{"formula": "La4Bi2Mn2O4Te", "sg": "I4/mmm", "case": "temperature: 300", "xc": "Boltzmann equation in r2SCAN", "remark": "without scattering by spins", "orientation-averaged phonon thermal conductivity at 300 K from r²SCAN Boltzmann transport calculations [W/m-K]": 3.91, "r2SCAN phonon thermal conductivity κ_ph in the direction of poorest heat conduction at 300 K [W/m-K]": 1.54, "lattice thermal conductivity anisotropy κ_max/κ_min at 300 K (r2SCAN)": 3.3}
{"formula": "AsHgP", "sg": "Pna2_1, No. 33", "case": "temperature: 300", "xc": "Boltzmann equation in r2SCAN", "orientation-averaged phonon thermal conductivity at 300 K from r²SCAN Boltzmann transport calculations [W/m-K]": 1.09, "lowest principal lattice thermal conductivity at 300 K from the phonon Boltzmann equation with r2SCAN force constants [W/m-K]": 0.85, "max-to-min anisotropy ratio of the phonon thermal conductivity at 300 K from r²SCAN BTE calculations": 1.59, "mean relative phonon linewidth at 300 K (BTE, r2SCAN) [%]": 2.32, "off-diagonal fraction κ_OD/κ_L at 300 K (BTE, r2SCAN) [%]": 5.75}